Simulation summary

Calculations on a single W adatom on the Cu(100) surface alloy with 25 at.% In in the outermost layer with r2SCAN+rVV10 (remark: functionals disagree on its spin; the added element's arrangement is assumed) yield an adatom–Cu bond length (shortest) at the lowest-barrier diffusion transition state of 2.39 Å, a vertical distance above the clean surface's outermost atom at the saddle of the minimum-barrier hop of 1.51 Å, a net atomic charge from Bader analysis at the saddle of the easiest hop of 0.15 e and a size of the adatom's Hirshfeld spin moment at the activated state of the easiest hop of 3.76 μ_B.